Simulation summary

r2SCAN predicts that Hf4C2PS (space group P-6m2, No. 187) has a ⟨q_Bader⟩(Hf) of 1.88 e, a ⟨q_Bader⟩(C) of -2.24 e, a ⟨q_Bader⟩(P) of -1.62 e and a ⟨q_Bader⟩(S) of -1.43 e.
r2SCAN gives Ga2Pd5Mg (space group I4/mmm, No. 139) a ⟨q_Bader⟩(Mg) of 1.60 e, a ⟨q_Bader⟩(Pd) of -0.50 e and a ⟨q_Bader⟩(Ga) of 0.45 e.
r2SCAN gives LuRbO2 (space group P63/mmc, No. 194) a ⟨q_Bader⟩(Rb) of 0.80 e, a ⟨q_Bader⟩(Lu) of 2.14 e and a ⟨q_Bader⟩(O) of -1.47 e.
r2SCAN+U predicts that FeSe2O5 (space group Pbcn, No. 60) has a ⟨q_Bader⟩(Fe) of 1.56 e, a ⟨q_Bader⟩(Se) of 2.09 e and a ⟨q_Bader⟩(O) of -1.15 e.
r2SCAN+U predicts that La2NiPdO6 (space group R-3) has a ⟨q_Bader⟩(La) of 2.16 e, a ⟨q_Bader⟩(Ni) of 1.36 e, a ⟨q_Bader⟩(Pd) of 1.43 e and a ⟨q_Bader⟩(O) of -1.18 e.
r2SCAN predicts that FeN2 (space group Pnnm) has a ⟨q_Bader⟩(Fe) of 1.42 e and a ⟨q_Bader⟩(N) of -0.71 e.
r2SCAN+rVV10 gives Li3CeTh2Te6 (space group C2/m) a ⟨q_Bader⟩(Li) of 0.90 e, a ⟨q_Bader⟩(Ce) of 1.55 e, a ⟨q_Bader⟩(Th) of 1.87 e and a ⟨q_Bader⟩(Te) of -1.34 e.
r2SCAN+rVV10 gives MnCaBaSe3 (space group Cmcm, No. 63) a ⟨q_Bader⟩(Ba) of 1.47 e, a ⟨q_Bader⟩(Ca) of 1.48 e, a ⟨q_Bader⟩(Mn) of 1.00 e and a ⟨q_Bader⟩(Se) of -1.32 e.